## Mg₄GaSn₄ in I4/mmm
r²SCAN results
CIELAB lightness L*: 93
a* value: 1
color parameter b*: -1
CIELAB chroma C*: 1

## LaCoPdAs₂ in P4/nmm
r²SCAN results
average Bader charge of La: 1.59 e
average Bader charge of Co: -0.08 e
average Bader charge of Pd: -0.34 e
average Bader charge of As: -0.58 e

## Rb3Ca2NpO6 in C2/m
r²SCAN results
average volume per atom: 17.1 Å³/atom

## VW₃Mo₄ in Pmmm
r²SCAN results
reflectance at 450 nm: 56 %
reflectance at 550 nm: 56 %
reflectance at 633 nm: 59 %
reflectance at 650 nm: 59 %